Calculated properties

Formula  Space group  Method  Volume [Å³ per atom]
Th<sub>3</sub>NbAlSn<sub>4</sub>  Cmcm  DFT (r2SCAN)  26.2
Cs<sub>4</sub>V<sub>2</sub>O<sub>7</sub>  C2/m  DFT (r2SCAN)  21.8
Na<sub>2</sub>LiPt<sub>3</sub>  P6<sub>3</sub>/mmc  DFT-PBE  17.8
TiCl2  P42/mnm  r2SCAN+U+rVV10  22.8